Simulation summary

1. Rh2Co5RuNi4 intermetallic in #8: SOGGA (remark: doubtful: it includes the strain energy of another functional's geometry) E_mix (ref. RhCo3Ni2 and RhRu3Ni2, both Amm2) 26.63 meV atom⁻¹